Within BLYP, scandium aluminum carbide (ScAl3C3) [No. 194] (remark: without LO-TO splitting) is found to have a highest-frequency Γ mode without LO–TO splitting of 760 cm⁻¹.
tetradymite-type Sb2SeTe2 (+2.4% axial strain in the [0001] direction) was studied in PET-MAD-S 1.6+D3(BJ) (machine-learned potential), where its lowest Γ-point phonon frequency excluding acoustic modes (imaginary reported as negative) equals 43.19 cm⁻¹.
Within DFT (PBE), alpha-cristobalite SiO2 [P41212] is found to have a total energy with respect to the P3221 structure of -7.01 meV atom⁻¹.
chromium iron oxide (CrFeO3) [No. 155] ((11-20) biaxial strain, ε = +0.75%) was studied in DFT (PBE), where its net spin moment equals 0.00 μ_B/atom.